Calculated properties

[r2SCAN with hybrid band edges] amorphous Ba0.6Al0.4O1.2 on Si (remark: a learned potential made the glass; this method failed its lab check): CBO (Ba0.6Al0.4O1.2 relative to Si) = 1.427 eV, VBO (Si relative to Ba0.6Al0.4O1.2) = 2.814 eV
[r2SCAN with HSE06 band edges] Ti5Si3 in contact with Si(110), with interfacial Li (remark: this method failed its lab check): Schottky barrier height for electrons = 0.06 eV, Schottky barrier height for holes = 1.06 eV